r2SCAN run on Cu2MgSiSeTe3 in Cm, #8, (001)-plane biaxial strain: +2.25% finished: lowest zone-center optical phonon frequency (negative if imaginary) = 53.04 cm-1
MACE-MPA-0 (machine-learned potential) run on CuPtW in I4mm, #107 finished: lowest zone-center optical phonon frequency (negative if imaginary) = 104.2 cm-1
PBEsol run on CaMg3 in Pm-3m, #221 finished: lowest zone-center optical phonon frequency (negative if imaginary) = 142.7 cm-1, dimensionless electron–phonon coupling λel-ph = 0.309, electron mean free path at 300 K = 12.78 nm
PET-MAD-S 1.6+D3(BJ) (machine-learned potential) run on In3Ga2As2Bi3 in R3m, #160 (remark: metallic, and in good metals electrons carry most of the heat; the lattice part leaves out scattering by electrons, so may be too high) finished: lowest zone-center optical phonon frequency (negative if imaginary) = 24.71 cm-1, average κL at 300 K = 5.007 W m-1 K-1, lattice contribution to the thermal conductivity normal to the c axis at 300 K = 5.837 W m-1 K-1, lattice thermal conductivity in the c direction at 300 K = 3.347 W m-1 K-1, mean phonon thermal conductivity κph at 300 K, excluding phonon-isotope scattering = 5.018 W m-1 K-1
PBEsol run on HgSc4As4Se in R3m finished: lowest zone-center optical phonon frequency (negative if imaginary) = 11.68 cm-1, ε∞ (isotropic average) = 9.252, mean long-wavelength refractive index = 3.042
MACE-MPA-0+D3(BJ) (machine-learned potential) run on Hf2N2Te in Immm, #71 finished: lowest zone-center optical phonon frequency (negative if imaginary) = 27.92 cm-1
HSE12+SOC run on AlB2-type zirconium diboride in P6/mmm, #191, under +4.5% shear between [11-20] and [1-100] finished: lowest zone-center optical phonon frequency (negative if imaginary) = 455.4 cm-1
PET-OMat-S (machine-learned potential) run on La6AsP3Se2 in C2, #5, (100)-plane biaxial strain: +1.6% finished: lowest zone-center optical phonon frequency (negative if imaginary) = 84.44 cm-1
PET-OMat-S (machine-learned potential) run on ZnHgCdS3 in Cm, #8 finished: lowest zone-center optical phonon frequency (negative if imaginary) = 36.43 cm-1, average κL at 300 K = 2.321 W m-1 K-1, mean phonon thermal conductivity κph at 300 K, excluding phonon-isotope scattering = 2.347 W m-1 K-1
MACE-MPA-0 (machine-learned potential) run on Zn2HgCdS4 in R3m, #160, uniaxial [11-20] strain of -4.5% finished: lowest zone-center optical phonon frequency (negative if imaginary) = 26.05 cm-1
PBEsol run on Cu4PdLa in Cmmm, #65 finished: lowest zone-center optical phonon frequency (negative if imaginary) = 57.60 cm-1
rVV10 run on BiPS2I2 in Pm, #6 finished: lowest zone-center optical phonon frequency (negative if imaginary) = -221.7 cm-1
PET-MAD-S 1.6 (machine-learned potential) run on AuSnSb in P3m1, at 1.5 GPa (remark: doubtful: it relaxed to a cell whose proportions differ from the given one's by over 8%) finished: lowest zone-center optical phonon frequency (negative if imaginary) = 78.70 cm-1
PET-MAD-S 1.6 (machine-learned potential) run on SrRa3Se4 in Cmmm, #65 finished: lowest zone-center optical phonon frequency (negative if imaginary) = 49.42 cm-1
HSE06+D3(BJ) run on 1T-hafnium diselenide finished: lowest zone-center optical phonon frequency (negative if imaginary) = 111.2 cm-1
HSE06 run on HfCa6Se2S6 in Fm-3m, #225 finished: lowest zone-center optical phonon frequency (negative if imaginary) = 84.48 cm-1
PBEsol run on Al3Cu4Rh in P3m1, #156 finished: lowest zone-center optical phonon frequency (negative if imaginary) = 47.16 cm-1, phonon-limited basal-plane resistivity at 300 K = 12.65 μΩ-cm, phonon-limited electrical resistivity ρc at 300 K = 11.86 μΩ-cm, dimensionless electron–phonon coupling λel-ph = 0.245, electron mean free path at 300 K = 11.88 nm
r2SCAN run on Zr3ScO in Pm-3m, #221 finished: lowest zone-center optical phonon frequency (negative if imaginary) = 128.1 cm-1
PET-OMAD-S (machine-learned potential) run on Cd2Hg3S3Se2 in Imm2 finished: lowest zone-center optical phonon frequency (negative if imaginary) = 20.54 cm-1
r2SCAN run on Nb2CSb MAX phase in P63/mmc, #194 finished: lowest zone-center optical phonon frequency (negative if imaginary) = 87.49 cm-1
PBEsol run on GaPdHf in P-6m2, #187 finished: lowest zone-center optical phonon frequency (negative if imaginary) = 95.34 cm-1
MACE-MPA-0 (machine-learned potential) run on Cd2Li2BrCl5 in P1, #1 finished: lowest zone-center optical phonon frequency (negative if imaginary) = 57.24 cm-1
HSE06 run on NaLi2As in R3m finished: lowest zone-center optical phonon frequency (negative if imaginary) = 98.43 cm-1
PET-OMat-S (machine-learned potential) run on CuNi2Mg3 in Cmmm, #65 finished: lowest zone-center optical phonon frequency (negative if imaginary) = 30.13 cm-1
HSE06+D3 run on C2INO in P-1, at 8 GPa finished: lowest zone-center optical phonon frequency (negative if imaginary) = 54.53 cm-1
PBEsol run on WHfCrN3 in P3m1, #156 finished: lowest zone-center optical phonon frequency (negative if imaginary) = 108.4 cm-1
PBEsol run on GaBP2 in P3m1, #156, (0001)-plane biaxial strain: -3% finished: lowest zone-center optical phonon frequency (negative if imaginary) = 64.75 cm-1
PET-OMat-S (machine-learned potential) run on VTiGe in P4/nmm, #129 finished: lowest zone-center optical phonon frequency (negative if imaginary) = 117.7 cm-1
r2SCAN+D4 run on Cs2GaCl5 in I4mm, on the lattice of Cs2InCl5 finished: lowest zone-center optical phonon frequency (negative if imaginary) = 33.07 cm-1, ε∞ (isotropic average) = 2.433, mean long-wavelength refractive index = 1.560, birefringence Δn (ne − no) = -0.036
PBEsol run on NaLiTe in F-43m finished: lowest zone-center optical phonon frequency (negative if imaginary) = 171.6 cm-1, ε∞ (isotropic average) = 4.665, mean long-wavelength refractive index = 2.160, birefringence Δn (ne − no) = 0.000
r2SCAN+rVV10 run on AlB2N3 in Cm, #8 finished: lowest zone-center optical phonon frequency (negative if imaginary) = 158.8 cm-1, average κL at 300 K = 185.2 W m-1 K-1, mean phonon thermal conductivity κph at 300 K, excluding phonon-isotope scattering = 193.8 W m-1 K-1
PET-MAD-S 1.6 (machine-learned potential) run on Sc4SSe5 in C2/m finished: lowest zone-center optical phonon frequency (negative if imaginary) = 67.27 cm-1